MnFe2Ni3 (space group C2/m), (100) surface, 14.9 Å film; DFT-r2SCAN; E$_{vac}$ − E$_F$ 4.1 eV